Computed values

With optB88-vdW//rev-vdW-DF2, we obtain for AlH(CH3)2Cl adspecies on the Al termination of NiAl(100) (remark: the same calculation in rev-vdW-DF2 missed its lab check; a bond is so stretched that an adsorbate may be little more than its pieces; some starts fell apart, so it may be short-lived) a formation energy (against Al(s), CH4(g), HCl(g) and H2(g)) of -2.52 eV.

Calculations on an O atom (bonded to 2 Ga at 1.88 to 2.06 Å, 1 In at 2.22 Å and 1 Zn at 2.29 Å; 4.7 Å from the defect's centre; 1.6 Å into the amorphous InGaZnO4 from the interface) at a Ga vacancy with added 2 H (charge -1; 4.0 Å into the amorphous InGaZnO4 from the interface) in a stack of a-HfO2/a-InGaZnO4 stack with PBEsol ΔSCF on HSE06 geometries (remark: atoms' shifts narrowly missed their lab check; one small model of the interface; includes a wider rearrangement of the stack; the passivant doesn't stay bonded at the defect) yield a core-level O 1s binding-energy shift (relative to the same atom without the defect) of 0.52 eV, an initial-state part of the O 1s shift (relative to the same atom without the defect) of 0.78 eV and a final-state (screening) part of the O 1s shift (relative to the same atom without the defect) of -0.26 eV.

With ωB97M-V/SMD//B3LYP-D4, we obtain for the aqueous oxidation of the Si-As bond of SiF3-AsH2 (a cluster model of arsenic-doped silicon) by peracetic acid (3 further explicit waters, etchant at 1 mol/L, multistep oxidation) (remark: this method missed its lab check) a Gibbs energy of the reactant complex relative to the separated reactants (25 °C) of 32.6 kJ/mol, a Gibbs energy of the first transition state relative to the separated reactants (Si-O forms and H transfer, 25 °C) of 41.3 kJ/mol, a Gibbs energy of the intermediate relative to the separated reactants (adduct, 25 °C) of 28.6 kJ/mol, a Gibbs energy of the second transition state relative to the separated reactants (As-O forms, Si-As breaks, O-O breaks and H transfer, 25 °C) of 68.6 kJ/mol and a Gibbs energy of the product complex relative to the separated reactants (25 °C) of -384.5 kJ/mol.

Calculations on a Zn atom (bonded to 4 O; to 5 O without the defect; 2.86 Å from the defect) at interstitial H (charge -1; as H on metal; nearest metals Ga at 1.6 Å, In at 2.1 Å, Zn at 2.9 Å, Zn at 3.4 Å and Zn at 3.4 Å) in amorphous In-Ga-Zn oxide (In:Ga:Zn = 1:2:1) with r²SCAN (remark: not checked against measurements; a learned potential made the glass; usually not the lowest form at this charge; includes a lasting rearrangement of the glass; without the cell's charged background, about 0.2 eV higher per unit of positive charge; with the core hole its sign may differ) yield an initial-state Zn 1s binding-energy shift (relative to its element's mean in the defect-free film) of -0.20 eV and an initial-state Zn 1s binding-energy shift (relative to the same atom without the defect) of 0.11 eV.

Calculations on the 11 O atoms (those within 4 Å of the defect) at interstitial H (charge -1; as H on metal; nearest metals In at 1.9 Å, In at 1.9 Å, Ga at 3.2 Å, Ga at 3.3 Å and Ga at 3.3 Å) in amorphous 3:1:1 indium-gallium-zinc oxide with r²SCAN (remark: not checked against measurements; a learned potential made the glass; usually not the lowest form at this charge; without the cell's charged background, about 0.2 eV higher per unit of positive charge) yield a mean initial-state O 1s binding-energy shift (relative to the same atoms without the defect) of -0.13 eV.

Calculations on the dissociation of adsorbed C6H6 into adsorbed cyclo[CCHCHCHCHCH] and adsorbed H on Ir(100) with RPBE//rev-vdW-DF2 yield an activation barrier from the adsorbed reactant of 1.41 eV and an energy of the transition state relative to the gas-phase reactant of -0.01 eV.

With r²SCAN, we obtain for AlN (P63mc) with Sn on 6.25% of the Al sites (3.0×10²¹ cm⁻³) (periodic array of neutral dopants, at the undoped r2SCAN lattice, no spin-orbit coupling) (remark: not checked against measurements; its carriers are neither clearly free nor bound) a magnetic moment per dopant of 0.94 μB, a magnetic moment on Sn of 0.18 μB and a magnetic moment on Sn's neighbors of 0.45 μB.

Calculations on an O atom (neighbours Ga at 1.84 Å (which has 4 O), Ga at 1.88 Å (5 O), Zn at 1.94 Å (5 O); 2.48 Å from the defect) at interstitial H (charge -1; as H on metal; nearest metals Ga at 1.7 Å, Ga at 1.8 Å, Ga at 2.7 Å, Ga at 2.9 Å and Zn at 3.2 Å) in amorphous 1:4:1 indium-gallium-zinc oxide with r²SCAN ΔSCF (remark: not checked against measurements; a learned potential made the glass; usually not the lowest form at this charge; without the cell's charged background, about 0.2 eV higher per unit of positive charge) yield a core-level O 1s binding-energy shift (relative to its element's mean in the defect-free film) of -1.10 eV.

Calculations on a shorted capacitor of wurtzite ZnO (0001) between Zr-ended ZrN(111) electrodes (8 cation planes thick, rock-salt ZrN strained to fit the film, single domain) with r²SCAN+rVV10 (remark: not checked against measurements; an interface reacted; sensitive to the k-mesh; a band edge is near the Fermi level in r2SCAN+rVV10, so carriers may spill into the film) yield an out-of-plane electric field in the film (negative if it opposes the polarization) of -0.2 MV/cm.

With r²SCAN on HSE06 geometries, we obtain for the titanium–zirconium complex (Ti_Hf–Zr_Hf) in m-hafnia (charge -1, spin 1/2, about C1 symmetry, nucleus: Ti with 7 O at 2.03 to 2.32 Å, part of the defect and with the most spin) (remark: transition-metal guests' couplings missed their lab check; the orbital term is left out, and may be large; in a test radical the isotropic part was over 25% off the all-electron value) an axial ⁴⁷Ti hyperfine coupling b (A∥ = a + 2b) of 15.9 MHz.

With rev-vdW-DF2//r²SCAN+rVV10, we obtain for CO2 adsorbed on the clean InP(110) surface (molecular adsorption, coverage 0.68 nm⁻²) (remark: the same calculation in r2SCAN+rVV10 missed its lab check) an adsorption energy (negative if bound) of -0.27 eV.

With PBEsol ΔSCF on r²SCAN+rVV10 geometries, we obtain for an O atom (bonded to C and Hf, and to Mo of the surface; one of 3 alike) of intact adsorbed Hf(OiPr)4 on pristine Mo(110) (0.65 nm⁻² coverage) (remark: its lab check passed, but had no case like this) a core-level O 1s binding energy (from the Fermi level, calibrated to one measured line) of 531.49 eV.

Calculations on the gas-phase dissociative electron attachment e⁻ + TeMe(NHtBu) → Te(NHtBu) + CH3⁻ with r²SCAN-D4//ωB97X-D3(BJ) (remark: not checked against measurements) yield a thermochemical threshold energy at 0 K of 2.05 eV.

With transition-state theory on rev-vdW-DF2//r²SCAN+rVV10, we obtain for the etch step *TaF3 + *F → TaF4(g) (the Ta is an adatom, and takes F from the terrace) on Ta(110) with 7.3×10¹⁴ cm⁻² F adsorbed on the terrace (surface unit cell of 1.23 nm²) (remark: not checked against measurements; its electronic state is in doubt; the products lie above the transition state) a log10 of the rate constant of crossing the barrier in s⁻¹ (from the start of the path, 25 °C) of 7.1, a log10 of the rate constant of crossing the barrier in s⁻¹ (from the start of the path, 250 °C) of 9.4 and a log10 of the rate constant of crossing the barrier in s⁻¹ (from the start of the path, 600 °C) of 10.6.

Calculations on the reaction AsH3(g) → AsH2* + H* (dissociative adsorption) at two atoms of one trimer (bare As and bare As) on bare (111)B face of InAs reconstructed with 2×2 periodicity (surface cell area 1.92 nm²) with transition-state theory on rev-vdW-DF2//r²SCAN+rVV10 (remark: r2SCAN+rVV10 missed its lab check on barriers) yield a log10 of the rate of crossing the barrier in s⁻¹ (from the gas at 1 Torr, per free site, 400 °C) of -8.1, a log10 of the rate of crossing the barrier in s⁻¹ (from the gas at 1 Torr, per free site, 550 °C) of -5.9, a log10 of the rate of crossing the barrier in s⁻¹ (from the gas at 1 Torr, per free site, 700 °C) of -4.4 and a log10 of the rate constant of crossing the barrier in s⁻¹ (from the adsorbed state, 400 °C) of 0.2.

Calculations on antisite antimony on the gallium sublattice in zinc-blende gallium antimonide (F-43m, no. 216) (total magnetic moment 0 μB for q = +2 and 1 μB for q = +1) with HSE06 + one-dimensional multiphonon theory (remark: from an extrapolated curve; other routes probably dominate; such values missed their lab check badly, and real capture can be far faster) yield a direct multiphonon capture cross-section at 300 K (electron capture at charge +2) of 4.9e-18 cm², a direct multiphonon capture cross-section at 150 K (electron capture at charge +2) of 7.8e-20 cm², a direct multiphonon capture cross-section at 450 K (electron capture at charge +2) of 5.2e-17 cm², a direct multiphonon capture coefficient at 300 K (electron capture at charge +2) of 3.1e-10 cm³/s and an activation energy of the capture cross-section near 300 K (electron capture at charge +2) of 0.16 eV.

Calculations on gaseous ZnMe(nBu) (name: butyl(methyl)zinc) with binary-encounter-Bethe (BEB) theory on G0W0 levels//ωB97X-D3(BJ) (remark: not checked against measurements) yield a total electron-impact ionization cross section at 70 eV of 18.2 Å², a total electron-impact ionization cross section at 100 eV of 17.9 Å², a total electron-impact ionization cross section at 200 eV of 14.5 Å², a total electron-impact ionization cross section at 500 eV of 8.87 Å² and a total electron-impact ionization cross section at 1000 eV of 5.52 Å².

With HSE06 on r²SCAN geometries, we obtain for an O atom (bonded to 3 Ga; 3.62 Å from the defect) at an O vacancy with one H 3.4 Å away (charge +1; as H on metal; the missing O was bonded to 2 Ga and 1 Zn; the metals nearest to the vacant site are Ga at 1.7 Å, Ga at 2.0 Å, Zn at 2.1 Å, Ga at 3.3 Å and Zn at 3.4 Å) in non-crystalline Ga-Zn oxide of metal composition Ga:Zn = 2:1 (remark: such values missed their lab check; a learned potential made the glass) a quadrupole coupling C_Q of ¹⁷O of 4.88 MHz.

Calculations on Si–O bond cleavage in Si(OSiH3)3-OH (SiO2 cluster model) by HO2⁻ in aqueous solution with the anion's O–O bond left intact (plus 3 explicit H2O, etchant conc. 1 M, proceeding associatively on a path other than the lowest found) with PBE0-D3(BJ)/SMD//B3LYP-D4 (remark: this method missed its lab check) yield a Gibbs energy barrier at 25 °C (largest rise from the reactants or any minimum reached first) of 79.4 kJ/mol.

Calculations on an isolated [100] wire in vacuum, 0.81 nm in diameter, of Al3Hf (I4/mmm, no. 139) (tI8 D0₂₂ lattice, 12 atoms per period, as Al9Hf3, at 300 K, current parallel to the wire) with RPBE on rescaled r²SCAN geometries (remark: not checked against measurements; functionals differ widely on its moments) yield a ballistic conductance of 5.41 G₀, a ballistic conductance per cross-sectional area of 0.784 ×10¹⁵ S/m², a ratio to the bulk's ballistic conductance per area of 1.54 and a ratio to the bulk's conductivity (at the same constant relaxation time) of 1.00.

With r²SCAN molecular dynamics, we obtain for one impact of a neutral 25 eV Kr atom on bare Si(100)-p(2×2) surface with asymmetric dimers (normal impact on a slab at 0 K, aimed 0.1 Å away from the topmost Si, with a top Si atom 0.10 Å off the incident axis and another Si, 1.4 Å deep, 1.82 Å off it) (remark: one trajectory, not a mean) a kinetic energy of the atoms that stay (at the run's end, after 610 fs) of 5.07 eV, a gain in potential energy (at the run's end, after 610 fs) of 8.34 eV and an energy carried off by the damping that stands for the surrounding solid (at the run's end, after 610 fs) of 9.13 eV.

With HSE06, we obtain for interstitial Pd in Si2CN4 (Aea2) (remark: a lower state may be missing; less sure for a partly filled d or f shell; the host's gap may be too narrow; this method missed its lab check) a transition level above valence band (+2/+1) of 0.88 eV, a transition level below conduction band (+2/+1) of 4.90 eV, a transition level above valence band (+1/0) of 2.38 eV and a transition level below conduction band (+1/0) of 3.40 eV.

With HSE06, we obtain for V_Ga near the interface of pseudomorphic Al0.5Ga0.5N on GaN(0001) (3.5 Å into Al0.5Ga0.5N from interface 2, the N-polarity (000-1) surface of GaN adjoining Al0.5Ga0.5N, 4 N first neighbours) (remark: one site in one model; a metastable level; a broken-symmetry spin state; this method missed its lab check) a vertical level above valence band of GaN (charge +1 to 0) of 0.91 eV, a relaxation energy after the vertical transition (charge +1 to 0) of 0.39 eV, a vertical level above valence band of GaN (charge 0 to +1) of 0.14 eV, a relaxation energy after the vertical transition (charge 0 to +1) of 0.38 eV and a mass-weighted displacement ΔQ between the charge states (+1/0) of 1.3 amu^½ Å.

Calculations on an In atom (bonded to 4 O; 2.68 Å from the defect) at an O vacancy holding two H (charge 0; as two H on metals; the missing O was bonded to 3 In and 1 Zn; nearest metals Zn at 1.9 Å, In at 2.1 Å, In at 2.2 Å, In at 2.8 Å and In at 3.0 Å) in non-crystalline In-Zn oxide of metal composition In:Zn = 1:1 with LAK on r²SCAN geometries (remark: such values missed their lab check, which had only other elements; a learned potential made the glass) yield a quadrupole coupling C_Q of ¹¹⁵In of 211 MHz.